DFT results

compound, space group, expt., functional, shear modulus G [GPa], E [GPa]
Ca4Bi2O9, "P-3c1, No. 165", -, r²SCAN, 50, 131
Ba2MoO5, Pnma, -, r²SCAN, 44, 113
ramsdellite TiO2, Pnma, "TiO2 (phase not stated): shear modulus 115 GPa; TiO2 (rutile, P42/mnm): Young's modulus 293 GPa (isotropic average)", r²SCAN, 60, 147
La4PdCu2Si3HCl, R3m, -, r²SCAN, 40, 100
CuI, P-3m1, -, r²SCAN, 8, 22
Na2Ca9Sn3O4, "Cmmm, No. 65", -, r2SCAN+rVV10, 45, 107
MgNiPt2, "P4/mmm, No. 123", -, r²SCAN, 82, 214
Rb2VSe3, "Cmcm, No. 63", -, r2SCAN+rVV10, 10, 25